Calculated properties

## amorphous SiO₂ surface model (OH coverage = 4.1 nm⁻²), band of the rock of CH2 bonded to two C (mixed with the rock of CH3 bonded to C; one mode per cell) at the reacting site before the step O-H* + O-Ru(EtCp)* → (O)2Ru* + EtCpH (earlier: Ru(EtCp)(dmpd) binds at O-H and loses dmpd as Hdmpd; dmpd = 2,4-dimethylpentadienyl), A_cell = 1.5 nm²
PBEsol results
remark: such values missed their lab check in r2SCAN+rVV10; one small patch, and a learned potential made the glass
harmonic frequency: 758 1/cm

## clean W(110), band of the C-C stretch of CH bonded to two C and Ru (mixed with the bend of CH bonded to two C and Ru; the higher in wavenumber of 2 such; 2 modes per cell) at the reacting site after the step RuCp2 → Ru(C5H5)* + C5H5*, A_cell = 1.1 nm²
rev-vdW-DF2 results
remark: such values missed their lab check in r2SCAN+rVV10; the product may have lower forms
intensity-weighted mean harmonic frequency: 1338 1/cm

## bare Ru(0001), band of the antisymmetric deformation of CH3 bonded to N (mixed with the umbrella of CH3 bonded to N; the higher in wavenumber of 2 such; 2 modes per cell) at the reacting site after the step SiMe3* → SiMe2* + Me* (earlier: SiMe3(NMe2) dissociates at its bond to NMe2), 1.0 nm² cell
rev-vdW-DF2 results
remark: such values missed their lab check in r2SCAN+rVV10; the product may have lower forms
intensity-weighted mean harmonic frequency: 1439 1/cm

## clean Rh(111), band of the C-C stretch of CH bonded to two C and Co (the lower in wavenumber of 2 such; one mode per cell) at the reacting site after the step CoCp(CO)2 → Co(C5H5)(CO)* + CO*, A_cell = 1.0 nm²
r2SCAN+rVV10 results
remark: such values missed their lab check in r2SCAN+rVV10; the product may have lower forms
harmonic frequency: 1133 1/cm
harmonic frequency with H replaced by D: 1075 1/cm

## wurtzite gallium mononitride, boron-calcium pair (B_Ga–Ca_Ga), charge -1, Cs symmetry, local vibrational mode: the highest of 8 found about its light atoms, mainly a stretch of N-B
r2SCAN results
remark: the structure may be metastable in r2SCAN
harmonic vibrational frequency: 1083 1/cm
harmonic vibrational frequency with the defect's ¹¹B replaced by ¹⁰B: 1116 1/cm
harmonic vibrational frequency with one ¹⁴N atom 1.46 Å from the defect's B replaced by ¹⁵N: 1071 1/cm

## 2H-tungsten(IV) sulfide, molybdenum-hydrogen pair (Mo_W–Hᵢ), 2H polytype, at the measured lattice, charge -1, Cs symmetry, local vibrational mode: the 2nd highest of 4, a bend or wag of H across its bond to S
RPBE results
harmonic vibrational frequency: 785 1/cm

## amorphous HfO2 with 6.7 OH per nm², band of the bend of OH bonded to two Hf (the 4th highest in wavenumber of 4 such; one mode per cell) at the reacting site before the step O-H* + HfCl4 → O-HfCl3* + HCl, 1.2 nm² cell
rev-vdW-DF2 results
remark: such values missed their lab check in r2SCAN+rVV10; one small patch, and a learned potential made the glass; less sure, as it couples to atoms that were held
harmonic frequency: 445 1/cm

## β-phase Si₃N₄ (0001) surface with areal densities of 6.0 NH₂/nm² and 6.0 NH/nm², band of the symmetric N-H stretch of weakly hydrogen-bonded NH2 bonded to Si (one mode per cell) at the reacting site before the step N-HfCl(NH2)2* + NH3 → N-Hf(NH2)3* + HCl (earlier: HfCl4 binds at N-H and loses Cl as HCl, then NH3 replaces the grafted group's Cl with NH2, releasing HCl (twice)), A_cell = 1.5 nm²
r2SCAN+rVV10 results
remark: such values missed their lab check in r2SCAN+rVV10
harmonic frequency: 3495 1/cm
harmonic frequency with H replaced by D: 2527 1/cm

## zinc-blende ZnS [F-43m], Cl on S's site next to interstitial H, charge 0, C2v symmetry, local vibrational mode: the 2nd highest of 4, a bend or wag of H across its bonds to Zn and Zn
PBEsol at r2SCAN's lattice results
ω_harm (64-site cell, 1 k-point): 823 1/cm

## amorphous InGaZnO₄ surface model (OH coverage = 6.9 nm⁻²), loss peak (mostly the O-H stretch of OH bonded to two Zn) in the infrared difference spectrum (after less before, reacting groups only, field normal to the surface, 20 cm-1 line width) of the step O-H* + HfCl4 → O-HfCl3* + HCl, A_cell = 1.2 nm²
r2SCAN+rVV10 results
remark: such values missed their lab check in r2SCAN+rVV10; one small patch, and a learned potential made the glass; the product may have lower forms
harmonic frequency: 3770 1/cm

## 4H-carborundum, nitrogen-nitrogen pair (N_C–Nᵢ), 4H polytype, charge +1, Cs symmetry, local vibrational mode: the highest of 5, mainly a stretch of C-N
r2SCAN results
harmonic vibrational frequency: 1309 1/cm
harmonic frequency with ¹⁵N substituted for ¹⁴N at both N atoms of the defect: 1289 1/cm
harmonic frequency with ¹³C replacing one ¹²C atom 1.39 Å from the defect's N: 1282 1/cm

## H-covered (2×2)-In₀.₅Ga₀.₅P(001), band of the antisymmetric C-H stretch of CH3 bonded to Zn (2 modes per cell) at the reacting site after the step Zn(CH3)2(g) + H* → ZnCH3* + CH4(g) (at a surface P atom; with one H on each dimer), A_cell = 1.3 nm²
r2SCAN+rVV10 results
remark: the product may have lower forms
intensity-weighted mean harmonic frequency: 3111 1/cm
anharmonic frequency (Morse estimate): 2983 1/cm
harmonic frequency with H replaced by D: 2302 1/cm

## CaF2 [Fm-3m], O on F's site next to interstitial F, charge -1, C3v symmetry, local vibrational mode: the 2nd highest of 3, 2-fold degenerate
RPBE at r2SCAN's lattice results
remark: may lie within the host's longitudinal optical band
harmonic vibrational frequency: 463 1/cm

## magnesium monoxide [Fm3̄m], boron-boron pair (B_Mg–B_Mg), charge -1, C2v symmetry, local vibrational mode: the 2nd highest of 5, shared by the defect's B and B
HSE06 at r2SCAN's lattice results
remark: its lab check passed, but had no case like this
harmonic vibrational frequency: 1010 1/cm

## diamond-cubic germanium [Fd3̄m], nitrogen-oxygen pair (N_Ge–Oᵢ), at the measured lattice, charge +1, Cs symmetry, local vibrational mode: the highest of 5, an asymmetric Ge-O-Ge stretch
HSE06 results
ω_harm (64-site cell, 1 k-point): 879 1/cm

## bare Mo(110), band of the skeletal bend at C bonded to two C, Mo and N (mixed with the Mo-C stretch of C bonded to two C, Mo and N; the highest in wavenumber of 3 such; one mode per cell) at the reacting site after the step aniline → NHPh* + H* (aniline dissociates at a bond to H), 1.1 nm² cell
PBEsol results
remark: such values missed their lab check in r2SCAN+rVV10; the product may have lower forms
harmonic frequency: 614 1/cm